Calculated properties

Sr3Zn3BiAs2H3 [R3], 2.5 GPa / DFT-PBEsol / lowest zone-centre optic mode frequency (negative when imaginary) 72.18 cm-1
LiHg2BSe4 [I-4], -1.5% (001) biaxial strain / PET-MAD-S 1.6 (machine-learned potential) (remark: without LO-TO splitting) / top zone-centre optical mode 555 cm-1